Within GGA-PBEsol, a neutral potassium vacancy (VK) (site 2 of 2) in K2ScTlBr6 (potassium scandium thallium bromide) in R3 (30-site supercell) is found to have a total spin moment ms of the cell of 1 Bohr magnetons and a maximum atom-resolved spin moment of 0.203 Bohr magnetons.